Cd2Pb5Se2SnTe6 [Fmmm] was studied in optB88-vdW (remark: doubtful: it includes the strain energy of another functional's geometry), where its ΔE_mix vs. Pmmm Pb3CdSeTe3 and Pmmm Sn3CdSeTe3 equals 3.107 meV atom⁻¹. Sn2PbCdSeTe3 [Pmmm] was studied in MACE-MPA-0 (machine-learned potential), where its ΔE_mix vs. Pmmm Pb3CdSeTe3 and Pmmm Sn3CdSeTe3 equals -2.154 meV atom⁻¹.